Computed values

Al4PN3 in Cm was studied in PBEsol, where its bulk modulus K equals 151 GPa.

Within PET-OMat-S (machine-learned potential), C5SiN8 in I-4 is found to have a bulk modulus K of 345 GPa.

TiN was studied in PET-OMat-S (machine-learned potential), where its bulk modulus K equals 278 GPa. Experiment gives TiN (Fm-3m) a bulk modulus of 325 GPa (cubic).

Within PET-OMat-S (machine-learned potential), AgLi in P4/mmm is found to have a bulk modulus K of 39 GPa.

Within PET-OMat-S (machine-learned potential), Ga5AlSb6 in P31m is found to have a bulk modulus K of 44 GPa.

TaNb2CN2 in C2 was studied in PET-MAD-S 1.6 (machine-learned potential), where its bulk modulus K equals 266 GPa.

Within PBE+D3(BJ), cubic perovskite NaMgF3 is found to have a bulk modulus K of 76 GPa. In experiments on NaMgF3 (orthorhombic perovskite, Pnma), the bulk modulus is 75.7 GPa (298 K, adiabatic, isotropic average).

fluorite TiO2 in Fm-3m was studied in PBEsol, where its bulk modulus K equals 270 GPa. Measurements on TiO2 (tetragonal) find a bulk modulus of 210.2 GPa (single crystal, 293 K, Reuss value from single-crystal elastic constants).

ordered Hf0.5Ti0.5Si2 in Amm2 was studied in PET-OMat-S (machine-learned potential), where its bulk modulus K equals 128 GPa.

NiAg in R-3m was studied in EAM (force field), where its bulk modulus K equals 127 GPa.

Within MACE-MPA-0 (machine-learned potential), PtAu in P-6m2 is found to have a bulk modulus K of 186 GPa.

Within PBE, TaSi in I41md is found to have a bulk modulus K of 169 GPa.

Within MACE-MPA-0 (machine-learned potential), Ni4Sb3S5 in R3 is found to have a bulk modulus K of 92 GPa.

Within PET-OMAD-S (machine-learned potential), SrGa2P2 in P63/mmc is found to have a bulk modulus K of 59 GPa.

Within MACE-MPA-0 (machine-learned potential), Sc2InN3 in Immm is found to have a bulk modulus K of 173 GPa.

Mo2CoNi in Pmmm was studied in PET-OMat-S (machine-learned potential), where its bulk modulus K equals 238 GPa.